Calculated properties

Q: What does harmonic transition-state theory on r²SCAN+rVV10//rev-vdW-DF2 give for TiCl4* → TiCl3* + Cl* on Si-terminated C54-TiSi2(111) with 5.9 I/nm² preadsorbed (periodic surface cell of 1.36 square nanometres) (remark: the same calculation in rev-vdW-DF2 missed its lab check on clean surfaces' barriers; the layer has a lower arrangement that the search missed; any barrier to entering the layer is left out; only an estimate, as no saddle converged; may be too fast, as any rise to the separated fragments isn't counted)?
A: The log10 of the reactive sticking coefficient at 300 °C, neglecting site blocking by the layer is -5.5.

Q: What does ωB97M-V/C-PCM//B3LYP-D4 give for the wet-etch step in which H3PO4 in water breaks the Si-O bond of the SiO2 cluster model Si(OH)2F-OSiH3 (with 4 extra explicit water molecules and 1 M etchant, via an associative route) (remark: this method missed its lab check)?
A: The overall free-energy barrier ΔG‡ (25 °C, largest climb from the reactants or any earlier minimum) is 72.4 kJ/mol and the log10 of the pseudo-first-order Eyring rate constant per bond in s⁻¹ at 25 °C and 1 mol/L etchant is 0.1.

Q: What does rev-vdW-DF2 give for an ordered monolayer of the sulfonic acid C8H18O3S (R-SO3H → RSO3* + ½ H2, R = octyl) on adsorbate-free Ni(111) surface (molecules packed at 3.21 per nm², 1 to a cell) (remark: not checked against measurements; uncertain by about 0.2 μB)?
A: The change in slab spin moment due to the molecular overlayer (ferromagnetic state) is 0.2 μB per molecule.

Q: What does HSE06 on r²SCAN geometries give for Zn-site Li in the core of the 30° Zn-core Shockley partial in cubic ZnS (zinc sulphide) [F-43m] (Burgers vector 1/6⟨112⟩, line along ⟨110⟩, glide plane (111), core structure: glide set, unreconstructed, one defect per 15.2 Å of line) (remark: not checked against measurements)?
A: The equilibrium charge state q at the dislocation core for EF = E_VBM + Eg/2 is -1 e and the most stable charge state in the bulk with the Fermi level at mid-gap is -1 e.

Task: estimate the r²SCAN-D4//ωB97X-D3(BJ) result for the gas-phase abstraction Mo((CH3)3CN)2Cl2 + H → Mo((CH3)3CN)2Cl + HCl (remark: the same calculation in ωB97M-V missed its lab check on activation energies; the saddle lies below the separated products).
Answer: activation enthalpy ΔH‡ at 298 K for the doublet pathway from isolated reactants -23.0 kJ/mol

Task: estimate the PBEsol result for polar orthorhombic (Pca21) HfO2 with Ti on 12.5% of the cation sites (film constrained in plane to the (111) net of the polar phase, biaxially strained by -2%, own lowest-energy orientation, alloy modeled by one Hf28Ti4O64 SQS) (remark: not checked against measurements).
Answer: shortest lattice parameter of the pseudocubic cell 4.941 Å, intermediate axis length of the pseudocubic unit cell 4.980 Å and longest pseudocubic lattice parameter 5.158 Å

Task: estimate the HSE06 ΔSCF on r²SCAN+rVV10 geometries result for a C atom (bonded to 2 O and C) of intact adsorbed tBuCOOH on hydroxylated m-ZrO2(-111) at a bridging OH coverage of 4.5 nm⁻² (0.75 nm⁻² coverage) (remark: its lab check passed, but had no case like this; at best metastable, as a reacted form is lower; less sure, as electrons probably drifted into a level that the hole pulls down).
Answer: C 1s core-level binding energy (CLBE, from the surface's pre-adsorption vacuum level, aligned to one measured peak) 294.12 eV

Q: What does binary-encounter-Bethe (BEB) theory on G0W0 levels//ωB97X-D3(BJ) give for gaseous MoF(OH) (name: fluoro(hydroxo)molybdenum) (remark: not checked against measurements)?
A: The total electron ionization (EI) cross-section maximum is 8.96 Å² and the electron energy at the ionization cross section maximum is 86 eV.